Calculated properties

crystal; space group; method; remark; energy of mixing from MgSO4 and MgTeO4 in the F-43m structure [meV/atom]
Mg4Te3SO16; P-43m, no. 215; HSE06 hybrid DFT; doubtful: it includes the strain energy of another functional's geometry; 10.23